DFT results

| Compound | Symmetry | Theory | Critical temperature for superconductivity with Coulomb parameter μ* = 0.10 [K] | Critical temperature for superconductivity with Coulomb parameter μ* = 0.16 [K] |
|---|---|---|---|---|
| Sc2CoAl4Si2 | I4/mmm | r2SCAN | 0.00 | 0.00 |
| α-molybdenum disilicide | I4/mmm | r2SCAN | 0.00 | 0.00 |